compound  space group  method  wavelength (dip in reflectance) [nm]  reflectance (dip in reflectance) [%]
Sr2Ni4BiSb3  P-4m2  r2SCAN  460  30
CaIrSi  P4/nmm  r2SCAN  390  30